DFT results

U8Al23 in P4/mmm, tetragonal, non-spin-polarized / DFT (r2SCAN) / enthalpy of formation -0.01 eV/atom
Ba4AuSi3 in Pmm2 / DFT (r2SCAN) / atomic volume 32.6 Å3/atom
ordered Mg0.5Cd0.25Zn0.25S in I-42m, tetragonal / hybrid DFT (HSE06) / theoretical lowest direct bandgap 3.47 eV
NaCl-type HfC, (100) face / RPBE (remark: on (100), with the saddle 0.02 eV below the gas) / RPBE activation energy for H2O dissociation from the gas phase 0.00 eV